DFT results

With r2SCAN, we obtain for a (120)-oriented monoclinic Ga₂Ti₂O₇ surface [P2₁/c] a γ_surf of 0.95 J/m².